DFT results

We ran r²SCAN ΔSCF on r²SCAN+rVV10 geometries on a Si atom (in SiH2; bonded to 2 H, and to 2 O of the surface) of reacted SiH2I2 (split into SiH2 (on O) and 2 × I (on Ga)) on adsorbate-free β-Ga₂O₃(010) (coverage 0.73 per nm²) (remark: not checked against measurements; the surface is metastable, as it has a lower form; other products may be lower) and found that its Si 2p3/2 binding energy shift with respect to Si bound to 2 H and 2 I atoms in gaseous SiH₂I₂ is -0.02 eV, its initial-state contribution to the Si 2p3/2 core-level shift relative to Si bonded to 2 H and 2 I in gas-phase SiH₂I₂ is 0.69 eV and its Si 2p3/2 final-state shift with respect to Si bonded to 2 H and 2 I in the free SiH₂I₂ molecule is -0.71 eV.
When Ga on Si's site in 4H-SiC in P63mc (4H polytype, charge 0, spin 1/2, on the hexagonal site of Si, about C1 symmetry, nucleus: C with 4 Si at 1.89 to 1.90 Å, 6.27 Å from the atom with the most spin) is calculated with r²SCAN on HSE06 geometries, the local spin population from Voronoi analysis is 0.054 electrons.
When an O atom (bonded to 3 Ga; 2.84 Å from the defect) at interstitial H (charge -1; as H on metal; nearest metals Ga at 1.7 Å, In at 2.2 Å, Ga at 2.8 Å, Zn at 2.9 Å and In at 3.0 Å) in a-InGaZnO (In:Ga:Zn = 2:3:1) is calculated with HSE06 on r²SCAN geometries (remark: such values missed their lab check; a learned potential made the glass; usually not the lowest form at this charge; includes a lasting rearrangement of the glass), the ¹⁷O quadrupolar coupling constant C_Q is 5.29 MHz.
When Sc,Cl-codoped polar orthorhombic ZrO₂ (Pca2₁) with Sc on 3.12% of cation sites and Cl on 1.56% of anion sites (stress-free, one quasi-random Zr31ScO63Cl cell, uniform polarization reversal through the tetragonal structure) is calculated with LDA (remark: the same calculation in r2SCAN+rVV10 missed its lab check; real films switch at far lower fields), the intrinsic coercive field from max. dE/dP along the path, forward switching is 10.6 MV/cm and the intrinsic coercive field from the maximum slope of the switching path, backward is 11.1 MV/cm.
We ran PBEsol on r²SCAN geometries on In substituting for Ta in amorphous Cu₅₀Ta₅₀ (mean over sites) (remark: not checked against measurements; a learned potential made the glass; only 2 sites gave a value) and found that its substitutional formation energy referenced to bulk In and bulk Ta is 0.46 eV.
We ran rev-vdW-DF2 on an ordered monolayer of the thiol C10H5F17S (R-SH → RS* + ½ H2, R = 1H,1H,2H,2H-perfluorodecyl) on bare Pd(111) (2.54 molecules per nm², 1 per cell) (remark: this kind of calculation missed its lab check; r2SCAN+rVV10's magnetism here may be an artefact; such changes were mostly too negative) and found that its work-function modification Δϕ due to the coating is -0.31 eV.
We ran DD-PBE0 on HSE06 geometries on the Sc-B pair (Sc_Al–B_Al) in wurtzite AlN in P6₃mc (charge -1, spin 1/2, about C1 symmetry, nucleus: Sc with 5 N at 2.08 to 2.86 Å, part of the defect and with the most spin) (remark: transition-metal guests' couplings missed their lab check; the orbital term is left out, and may be large) and found that its Fermi contact hyperfine coupling of ⁴⁵Sc is 34.7 MHz and its anisotropic hyperfine constant b of ⁴⁵Sc (A∥ = a + 2b) is 20.4 MHz.
We ran harmonic transition-state theory on r²SCAN+rVV10//rev-vdW-DF2 on the reaction Ru(hfac)2(CO)2* → Ru(CF3C(O)CC(CF3)O)(hfac)(CO)2* + H* on Ru(0001) precovered with 5.0 O per nm² (1.59 nm² cell, hfac: hexafluoroacetylacetonate) (remark: the same calculation in rev-vdW-DF2 missed its lab check on clean surfaces' barriers; the barrier may be too high, as the path starts above the reactants' lowest state; any barrier to entering the layer is left out; may be too fast, as any rise to the separated fragments isn't counted) and found that its log10 γ (reaction probability per gas-phase collision with the surface, no blocking by the layer, 300 °C) is 0.0.
When (Y,W)-codoped HfO₂ in the non-polar Pbcn phase, with Y on 12.5% and W on 6.25% of cation sites (stress-free, one quasi-random Hf26Y4W2O64 cell) is calculated with r²SCAN+rVV10, the average effective coordination number of Y is 5.7, the mean bond length of yttrium atoms is 2.220 angstrom, the average effective coordination number of Hf is 5.7, the mean bond length of hafnium atoms is 2.079 angstrom, the average effective coordination number of W is 5.2 and the mean bond length of tungsten atoms is 1.893 angstrom.
When decohesion between adjacent (110) planes in cubic gallium nitride (GaN) in F-43m is calculated with r²SCAN (remark: this method missed its lab check; leaves out plastic flow and lattice trapping), the ideally brittle (Griffith) mode I toughness, minimised over crack front orientation is 1.05 MPa m^0.5 and the maximum Griffith mode-I fracture toughness over crack-front directions is 1.16 MPa m^0.5.
We ran r²SCAN on a Zn atom (bonded to 4 O at 1.92 to 1.98 Å) (the higher in coupling of 2 such) in amorphous oxide of In and Zn in the atomic ratio 1:5 (defect-free, quenched sample 3) (remark: such values missed their lab check; a learned potential made the glass) and found that its nuclear quadrupole coupling constant C_Q of ⁶⁷Zn is 13.1 MHz and its asymmetry parameter η of the electric field gradient tensor is 0.84.
When a Zn atom (bonded to 3 O and 1 H; to 4 O without the defect; 1.95 Å from the defect) at an O vacancy holding two H (charge +2; as one H on metal and a hydroxyl; the missing O was bonded to 1 Ga and 3 Zn; nearest metals Ga at 1.7 Å, Zn at 2.1 Å, Zn at 2.3 Å, Zn at 2.9 Å and Ga at 3.4 Å) in amorphous oxide of Ga and Zn in the atomic ratio 1:2 is calculated with r²SCAN (remark: not checked against measurements; a learned potential made the glass; without the cell's charged background, about 0.2 eV higher per unit of positive charge; with the core hole its sign may differ), the initial-state Zn 1s core-level shift (CLS) from the mean Zn binding energy in the defect-free film is 0.80 eV and the initial-state Zn 1s core-level binding energy shift relative to the same atom in the defect-free structure is 0.89 eV.
When the reaction H2* + I* → HI* + H* on Al/Cu-terminated η2-CuAl(001) (axes b < c < a) is calculated with optB88-vdW//rev-vdW-DF2 (remark: the same calculation in rev-vdW-DF2 missed its lab check), the activation barrier from reactants adsorbed at infinite separation is 1.40 eV.
We ran HSE06 ΔSCF on r²SCAN geometries on an O atom (neighbours In at 2.16 Å (which has 6 O), In at 2.16 Å (6 O), In at 2.18 Å (6 O), In at 2.19 Å (5 O); 3.65 Å from the defect) at an O vacancy (charge +2; the missing O was bonded to 2 In and 1 Ga; nearest metals Ga at 2.1 Å, In at 2.4 Å, In at 2.4 Å, Zn at 2.9 Å and In at 3.5 Å) in a-InGaZnO (In:Ga:Zn = 10:1:1) (remark: not checked against measurements; a learned potential made the glass; without the cell's charged background, about 0.2 eV higher per unit of positive charge) and found that its O 1s BE shift vs. mean O BE of the defect-free film is -0.23 eV.
When V_Si near the Al₂O₃/Si(001) interface (8.6 Å into the Si from interface 2, the lower (001) face of Si against Al2O3, at a site bonded to 4 Si) is calculated with HSE06 (remark: one site in one model), the net spin magnetic moment in charge state +2 is 0.00 μ_B and the d(Si–Si), shortest across the vacancy in the +2 charge state is 3.74 angstrom.
When an O atom (bonded to 1 In, 1 Ga and 1 Zn at 1.87 to 2.12 Å) in amorphous In-Ga-Zn oxide (In:Ga:Zn = 2:1:2) (defect-free, quenched sample 5) is calculated with r²SCAN (remark: such values missed their lab check; a learned potential made the glass), the ¹⁷O quadrupolar coupling constant C_Q is 5.52 MHz and the asymmetry parameter η of the electric field gradient tensor is 0.82.
When the reaction Ni(CH2CHCH2)(Cp)* → Ni(cyclo[CCHCHCHCH])(CH2CHCH2)* + H* on Al/Ni-terminated NiAl(110) precovered with 22.4 Ni per nm² (0.94 nm² cell) is calculated with r²SCAN+rVV10//rev-vdW-DF2 (remark: the same calculation in rev-vdW-DF2 missed its lab check on clean surfaces' barriers; the barrier may be too high, as the path starts above the reactants' lowest state; may include the slab's own magnetism; only an estimate, as no saddle converged), the energy of the activated complex relative to the reactant in the gas phase is -2.49 eV.
We ran DD-PBE0 on HSE06 geometries on Be on C's site next to a vacancy of C in C in Fd-3m (charge -1, spin 1/2, about Cs symmetry) and found that its total spin-up minus spin-down population of the Be atoms is -0.01 electrons and its total spin-up minus spin-down population of the C atoms is 1.01 electrons.
When the RhCl₃·(CH₃)₃CNH₂ adduct preceding gas-phase protolysis to Rh((CH₃)₃CNH)Cl₂ and HCl (singlet) is calculated with r²SCAN-D4//ωB97X-D3(BJ) (remark: not checked against measurements; a ground state's spin is unsure), the enthalpy at 298 K with respect to the infinitely separated reactants is -177.1 kJ/mol.
We ran r²SCAN molecular dynamics on the recoil ejection of Cl from the surface of initially bare α-Al2O3(0001), then modified (added HCl: 0.7 per nm²) (kick along the outward normal to the Cl atom, which has 1 Cl-Al bond to the surface and is outermost, 1.37 nm² cell at 0 K, one trajectory after a recoil of 6.718 eV) and found that its ΔPE at 8.79 fs is 0.96 eV, its ΔPE at 19.29 fs is 2.27 eV, its ΔPE at 29.79 fs is 3.23 eV, its ΔPE at 41.79 fs is 3.95 eV and its ΔPE at 55.29 fs is 4.42 eV.
When H2 adsorbed on Mo(110) precovered with 1.7 PhMe per nm² (1.75 nm² cell) is calculated with optB88-vdW//rev-vdW-DF2 (remark: the same calculation in rev-vdW-DF2 missed its lab check on clean surfaces; the search may have missed a lower arrangement of the layer), the Ead (negative = bound) is -0.30 eV.
We ran RPBE on a lone Pd adatom at a step of V(110) whose edge runs along a close-packed row (remark: the same calculation in r2SCAN+rVV10 missed its lab check on barriers) and found that its step-edge crossing barrier for a downward hop, referenced to the adatom at the upper edge is 1.045 eV.
When the gas-phase insertion TaH3Cp2 + SiCl2 → TaH2(SiHCl2)Cp2 is calculated with transition-state theory with Eckart tunneling on PBE0-D3(BJ)//ωB97X-D3(BJ) (remark: the same calculation in ωB97M-V missed its lab check on rates; overstated, as the saddle lies below the reactants; may be far slower at low pressure), the decadic logarithm of the reaction rate constant in cm³ per molecule per second at 100 °C in the high-pressure limit is -9.6, the decadic logarithm of the reaction rate constant in cm³ per molecule per second at 200 °C in the high-pressure limit is -9.6, the decadic logarithm of the reaction rate constant in cm³ per molecule per second at 300 °C in the high-pressure limit is -9.8 and the decadic logarithm of the reaction rate constant in cm³ per molecule per second at 400 °C in the high-pressure limit is -10.4.
We ran r²SCAN with HSE06 band edges on Fe incorporated on the C sublattice (Fe_C) in orthorhombic Si₂CN₄ in Aea2 (remark: such peaks were too low in GaN; this method missed its lab check on levels) and found that its photoluminescence peak energy for radiative recombination of a valence-band hole with the defect in charge state -1 is 2.46 eV.
When the reaction 1/2 [NiCl2]2(g) + 5/2 SiH4(g) → NiSi2(s) + 1/2 SiCl4(g) + 5 H2(g) is calculated with rev-vdW-DF2 (remark: this method missed its lab check, putting depositions too far uphill), the ΔE_elec of reaction is -3.90 eV, the ΔG at 200 °C with each gas at 1 bar is -4.98 eV, the ΔG at 300 °C with each gas at 1 bar is -5.17 eV and the ΔG at 400 °C with each gas at 1 bar is -5.38 eV.
We ran ωB97M-V//ωB97X-D3(BJ) on the gas-phase dissociative ionization e⁻ + V(NtBu)H3 → V(NtBu)H2⁺ (rearranged) + H + 2 e⁻ (remark: not checked against measurements; unsure, as CCSD(T) disagrees) and found that its thermochemical threshold at 0 K is 8.15 eV.
We ran LDA on a zb-Al₀.₇₅Sc₀.₂₅N supercell whose cation sublattice is 4.17% hafnium and whose anion sublattice is 4.17% carbon (stress-free, one quasi-random Al34Sc12Hf2C2N46 cell) (remark: not checked against measurements) and found that its lattice constant a is 4.488 angstrom.
When the band of the O-H stretch of weakly hydrogen-bonded OH bonded to Si (the higher in wavenumber of 2 such; one mode per cell) at the reacting site after the step Mg-O-H* + HfCl4 → Mg-O-HfCl3* + HCl (earlier: MgCp2 binds at O-H and loses Cp as CpH, then H2O replaces the grafted group's Cp with OH, releasing CpH) on SiO₂(101) (α-cristobalite, 4.9 single silanols/nm²) (1.6 nm² cell) is calculated with r²SCAN+rVV10 (remark: such values missed their lab check in r2SCAN+rVV10; the product may have lower forms; rough for a hydrogen-bonded group), the anharmonic frequency (Morse estimate) is 3594 cm^-1.
We ran r²SCAN+rVV10 on Fe_5 on bare Si(100)-p(2×2) featuring buckled surface dimers, no passivation (lowest form found, unreacted with the surface) (remark: this method missed its lab check; an atom lies within the surface; rests on an intact structure that is metastable against reacting with the surface; the flat form isn't level) and found that its formation energy per metal atom (reference: bulk metal) is 0.78 eV and its mean adsorption energy per atom relative to free atoms (positive = exothermic) is 4.10 eV.
We ran PBEsol ΔSCF on HSE06 geometries on an N atom (bonded to 1 H at 1.01 Å and 3 Ga at 1.95 to 1.96 Å; bonded to the added H; 4.0 Å into the Al0.25Ga0.75N from the interface at the metal face (0001) of Al0.25Ga0.75N) at interstitial H (charge +1; 3.9 Å into the Al0.25Ga0.75N from the interface at the metal face (0001) of Al0.25Ga0.75N) in a stack of Si3N4 on the polar faces of Al0.25Ga0.75N (remark: atoms' shifts narrowly missed their lab check; one small model of the interface) and found that its N 1s binding energy minus its average over interior sites of the Al₀.₂₅Ga₀.₇₅N without the defect is 1.19 eV, its initial-state component of the N 1s binding-energy shift, referenced to the average peak position inside the pristine Al₀.₂₅Ga₀.₇₅N is 0.95 eV and its final-state shift ΔE_fin(N 1s) relative to the defect-free Al₀.₂₅Ga₀.₇₅N interior mean is 0.24 eV.
When interstitial O in Mo2C in Pbcn (most stable site, O taken from O2 gas) is calculated with PBEsol on rescaled r²SCAN geometries (remark: not checked against measurements; the lowest interstitial has a host atom off its site, which may take a high barrier to reach; in the undisturbed crystal it would dissolve less, bind to vacancies more strongly and perhaps move faster), the solution energy without ZPE correction is -0.38 eV and the zero-point-corrected dissolution energy (zero-point term from r²SCAN) is -0.31 eV.
When an O vacancy (charge 0; 2.2 Å into the amorphous SiO2 from the interface; nearest its centre are Si at 1.3 Å, Si at 1.4 Å and O at 2.3 Å) in a stack of SiO2 on Si0.75Ge0.25(001) strained to Si is calculated with PBEsol on HSE06 geometries (remark: atoms' shifts narrowly missed their lab check; one small model of the interface; the alloy is an ordered stand-in), the defect-induced initial-state Si 2p core-level shift for one atom 1.3 Å from the defect center is -0.02 eV, the defect-induced initial-state Si 2p core-level shift for one atom 1.4 Å from the defect center is -0.05 eV, the defect-induced initial-state O 1s core-level shift for one atom 2.3 Å from the defect center is 0.04 eV, the defect-induced initial-state O 1s binding-energy shift averaged over 2 atoms 2.4 Å from the defect center is 0.10 eV, the defect-induced initial-state O 1s core-level shift for one atom 2.5 Å from the defect center is 0.03 eV and the defect-induced initial-state O 1s binding-energy shift averaged over 2 atoms 2.6 Å from the defect center is -0.01 eV.